Simulation summary

GGA-PBEsol gives a (11-20)-oriented surface of C2GaSeTi4 in P-6m2 (4.7-Å-thick slab) a vacuum work function of 3.90 eV. HSE12s gives a thin film exposing the (001) face of Pd4PtRh (~13 Å thick, indexed on the ordered crystal's axes) a vacuum work function of 4.83 eV. vdW-DF3-opt2 gives a (100)-oriented surface of F6HgNaRb2 in I4/m (6.1-Å-thick slab) a vacuum work function of 7.33 eV. GGA-PBEsol gives the (10-10) surface of SrAu6Si in R-3m (9.7 Å film) a vacuum work function of 4.32 eV. GGA-PBEsol predicts that a (110)-oriented surface of CuNiV2 in P4/mmm (3.5-Å-thick slab) has a vacuum work function of 4.28 eV. r²SCAN predicts that the (010) surface of LaY4P5 in Immm (11.4 Å film) has a vacuum work function of 3.88 eV. vdW-DF2 gives a (100)-oriented surface of Co2Sc2Zn in Immm (9.8-Å-thick slab) a vacuum work function of 3.51 eV. r²SCAN+SOC predicts that a (100)-oriented surface of Pd2Sn2Y in P4/nmm (8.8-Å-thick slab) has a vacuum work function of 4.35 eV.